Within transition-state theory on rev-vdW-DF2//r²SCAN+rVV10, the reaction Al(iBu)3 → Al(iBu)2* + iBu* (Al(iBu)3 = triisobutylaluminium) on pristine Cu(111) (1.48 nm² cell, gas at 10 Pa) (remark: this method missed its lab check on sticking probabilities) is found to have a log10 of the rate constant of the reaction from the adsorbed state in s⁻¹ (250 °C) of 10.4.

Within transition-state theory on optB88-vdW//r²SCAN+rVV10, the reaction HfCp2Me2 → Hf(C5H5)Me2* + C5H5* (HfCp2Me2 = bis(cyclopentadienyl)dimethylhafnium) at a full inhibitor layer of acetic acid (bound by AcOH → C2H3O2* + ½ H2; 7.6 per nm²) on pristine Ru(0001) (1.57 nm² cell, gas at 10 Pa) (remark: not checked against measurements; a structure isn't fully relaxed; a surface atom is drawn up, over an unknown barrier; from a constrained structure, not a true saddle; the inhibitors move aside, over an unknown barrier; the top may be a constrained point on the way into the layer; with estimated vibrations) is found to have a log10 of the rate constant of the reaction from the adsorbed state in s⁻¹ (250 °C) of -50.7.

Within transition-state theory on optB88-vdW//r²SCAN+rVV10, the reaction [C4H9S]* + Ru(EtCp)2 → EtCp* + [C4H9S]Ru(EtCp) (Ru(EtCp)2 = bis(ethylcyclopentadienyl)ruthenium) at a full inhibitor layer of butanethiol (bound by BuSH → C4H9S* + ½ H2; 5.3 per nm²) on W(110)-(2×1)-O (0.5 ML, threefold hollow sites) (1.70 nm² cell, gas at 10 Pa) (remark: not checked against measurements; an inhibitor lifts off the surface, over an unknown barrier; from a constrained structure, not a true saddle; with estimated vibrations) is found to have a log10 of the rate constant of the reaction from the adsorbed state in s⁻¹ (250 °C) of -44.5.

The reaction O-H* + Hf(NMe2)4 → O-Hf(NMe2)3* + HNMe2 (Hf(NMe2)4 = tetrakis(dimethylamido)hafnium) at a full inhibitor layer of hexanethiol (bound by HexSH + OH* → C6H13S* + H2O; 4.2 per nm²), less one molecule per cell, on a-HfO<sub>2</sub> (6.7 OH/nm²) (1.19 nm² cell, gas at 10 Pa) was studied in transition-state theory on optB88-vdW//r²SCAN+rVV10 (remark: not checked against measurements; from a constrained structure, not a true saddle; one patch of a glass that a learned potential made; the top may be a constrained point on the way into the layer; with estimated vibrations), where its log10 of the rate constant of the reaction from the adsorbed state in s⁻¹ (250 °C) equals -3.5.

The reaction O-H* + Ru(tmm)(CO)3 → O-Ru(CO)3(tmm·H)* (Ru(tmm)(CO)3 = tricarbonyl(trimethylenemethane)ruthenium) at a full inhibitor layer of benzoic acid (bound by PhCOOH + OH* → C7H5O2* + H2O; 3.4 per nm²) on a-SiO<sub>2</sub> (4.1 OH/nm²) (1.45 nm² cell, gas at 10 Pa) was studied in transition-state theory on ωB97M-V//r²SCAN+rVV10 (remark: not checked against measurements; from a constrained structure, not a true saddle; one patch of a glass that a learned potential made; other bonds change too; the slab has a lower form; with estimated vibrations), where its log10 of the rate constant of the reaction from the adsorbed state in s⁻¹ (250 °C) equals -16.6.

Within transition-state theory on rev-vdW-DF2//r²SCAN+rVV10, the reaction [C6H5O]* + MoCl5 → Cl* + [C6H5O]MoCl4 at a full inhibitor layer of phenol (bound by phenol → C6H5O* + ½ H2; 5.6 per nm²) on clean TiN (100) facet (1.78 nm² cell, gas at 10 Pa) (remark: not checked against measurements; from a constrained structure, not a true saddle; its electronic state is in doubt; the adsorbed precursor is ionized, so this holds only at about one per cell; with estimated vibrations) is found to have a log10 of the rate constant of the reaction from the adsorbed state in s⁻¹ (400 °C) of -36.7.

The reaction Co(CO)2* + H2 → CoH(CO)2* + H* (with that H on an atom that held the fragment) on a-Al<sub>2</sub>O<sub>3</sub> (7.2 OH/nm²) bearing O-Co(CO)<sub>2</sub>* formed by O-H* + CpCo(CO)2 → O-Co(CO)<sub>2</sub>* + CpH (1.11 nm² cell, gas at 10 Pa) was studied in transition-state theory on optB88-vdW//r²SCAN+rVV10 (remark: not checked against measurements; one patch of a glass that a learned potential made; the slab has a lower form; with estimated vibrations), where its log10 of the rate constant of the reaction from the adsorbed state in s⁻¹ (250 °C) equals 2.4.

The reaction [C4H7O]* + MoCl5 → Cl* + [C4H7O]MoCl4* at a full inhibitor layer of butanal (bound by butanal → C4H7O* + ½ H2; 5.9 per nm²), less one molecule per cell, on pristine Mo(110) (1.54 nm² cell, gas at 10 Pa) was studied in transition-state theory on optB88-vdW//r²SCAN+rVV10 (remark: not checked against measurements; each molecule is taken to wait as the bound ion; from a constrained structure, not a true saddle; the adsorbed precursor is ionized, so this holds only at about one per cell; the rate leaves out the wait in a deeper state, so may be far too fast; the top may be a constrained point on the way into the layer; with estimated vibrations), where its log10 of the rate constant of the reaction from the adsorbed state in s⁻¹ (400 °C) equals 8.2.